| Crystal | Space group | System | observed | Functional | Remark | Result |
|---|---|---|---|---|---|---|
| Mn2TaSe6 | C2/m | - | - | r2SCAN+rVV10 | - | ΔH_f -0.75 eV/atom |
| tetragonal Zr4N5H | #79 | (130)-oriented surface | - | RPBE | - | RPBE ΔE_ads(*N) 0.61 eV |
| monoclinic Mg3Li2Ge2Se8 | #11 | - | - | DFT (r2SCAN) | - | net magnetic moment μ 0.00 μB/atom |
| orthorhombic Be3Zn2Te5 | #36 | - | - | DFT (r2SCAN) | - | shear elastic modulus 33 GPa; modulus of elasticity in tension 82 GPa |
| tetragonal AlBeTi2 | #123 | - | - | DFT (r2SCAN) | - | net magnetic moment μ 0.43 μB/atom |
| orthorhombic W2C | #58 | - | W2C (phase not stated): formation enthalpy = -26.359 kJ/mol (298 K) | DFT (r2SCAN) | - | ΔH_f 0.00 eV/atom |
| LiFeIr3Al | P3m1 | (0001) surface | - | DFT (r2SCAN) | - | surface energy per unit area 2.51 J/m^2 |
| olivine-type LuNaSiO4 | - | - | - | hybrid DFT (HSE06) | - | ΔH_f -3.06 eV/atom |
| tetragonal AlMnNb4Si2 | #140 | compare: mixture | - | RPBE against the same mixture relaxed again | - | RPBE energy relative to the mixture of competing phases 81 meV per atom |
| orthorhombic Hf4AsN4Te | #47 | - | - | DFT (r2SCAN) | - | mass per unit volume 8.80 g/cc; E_coh per atom 6.54 eV/atom; total density of states (TDOS) at E_F 0.07 per eV per atom |
| cubic Nd4Te3 | #220 | - | - | r2SCAN+rVV10 | - | mass per unit volume 7.71 g/cc; formation energy ΔE_cp relative to the most competing phases 12 meV per atom; total density of states (TDOS) at E_F 0.24 per eV per atom |
| tetragonal Al5Co4Mn | #83 | - | - | DFT (r2SCAN) | - | shear elastic modulus 91 GPa; modulus of elasticity in tension 227 GPa |
| triclinic W4N71H | #1 | - | - | HSE06+D3 | - | theoretical E_g (with SOC) 1.78 eV; mass per unit volume 2.49 g/cc; formation energy ΔE_cp relative to the most competing phases 773 meV per atom |
| tetragonal CdPt2Ti | #139 | (112)-oriented surface | - | DFT (r2SCAN) | on (112), next to Ti | ΔE‡_diss(H2*, r²SCAN) 0.28 eV; E_TS for H2 dissociation in r2SCAN -0.02 eV |
| hexagonal Ni3Sc3Pr4 | #186 | nitrogen interstitial (N_i) | - | DFT (r2SCAN) | 4f moments left out | net cell magnetic moment change ΔM for one added N atom 0.00 μ_B |
| Pd5PtTe4 | C2 | - | - | DFT (PBEsol) | - | mass per unit volume 9.89 g/cc; formation energy ΔE_cp relative to the most competing phases 1 meV per atom; total density of states (TDOS) at E_F 0.32 per eV per atom |
| orthorhombic Ga2Cu6Sc2Ba3O5 | #25 | - | - | DFT (r2SCAN) | - | ΔH_f -1.78 eV/atom |
| rhombohedral S12CO2 | #166 | phosphorus substituting for sulfur (PS) | - | the study of a defect (r2SCAN+rVV10, against HSE06's band edges) | - | defect formation energy at mid-gap under the most favorable growth conditions 3.21 eV |
| Zn2SnSiN4 | Pmn21 | - | - | a search for surface states (r2SCAN) | - | theoretical extension of empty surface states into the gap from the conduction band edge 0.00 eV; theoretical in-gap extent of occupied surface states above the bulk VBM 0.13 eV; theoretical energy range of the band gap covered by surface states 0.13 eV |
| trigonal ZnAu2 | #164 | (01-11)-oriented surface | - | DFT (r2SCAN) | - | WF 4.92 eV |
| titanite-type CaSi2O5 | C2/c | (100) surface | - | band alignment in G0W0 (on r2SCAN's bands) | - | ionisation potential of the most stable crystal face from one-shot GW 8.91 eV; depth of the G0W0 conduction band minimum below the vacuum level at the most stable surface 0.47 eV |
| orthorhombic V3Zn4Mg24CuO32 | #71 | - | - | r2SCAN+U | - | bulk modulus 171 GPa |
| Cs2Sc5Th3As4Te6 | R-3m | - | - | DFT (r2SCAN) | - | mean atomic volume 29.5 A^3/atom |
| tetragonal BeZnS2 | #122 | - | - | HSE06+D3 | - | ΔH_f -1.08 eV/atom |
| cubic ZnCo2Fe | #225 | (100)-oriented surface | - | DFT (r2SCAN) | - | surface energy per unit area 2.17 J/m^2 |
| rhombohedral VMgO2 | #166 | - | - | HSE06 (on a learned potential's structures, which DFT didn't relax again where its forces were small, with any size correction from that potential's own relaxations, and in HSE06's lattice) | here with no correction for the supercell's size | HSE06 diffusion barrier for interstitial copper along the most favourable path 0.15 eV |
| rhombohedral Pb2Li2TeSe2 | #166 | - | - | r2SCAN+rVV10 | - | theoretical band gap 1.52 eV |
| Pb16PdZr3Ti12O48 | Pm | - | - | r2SCANh | - | net magnetic moment μ 0.00 μB/atom |
| monoclinic IrNiSr2O6 | #14 | - | - | r2SCAN+U | - | mass per unit volume 7.12 g/cc; formation energy ΔE_cp relative to the most competing phases -39 meV per atom |
| tetragonal Bi2Ru2Zr4Ba | #123 | - | - | DFT (r2SCAN) | - | surface energy of the most stable facet and termination 0.37 J/m^2; WF of the most easily formed facet in its most stable termination 3.81 eV |
| orthorhombic LaGaO3 | Pnma | (001) surface | - | DFT (r2SCAN) | - | surface energy per unit area 1.35 J/m^2 |
| triclinic Mn5Ag6PoF36 | #1 | - | - | r2SCAN+U | - | theoretical band gap 0.62 eV |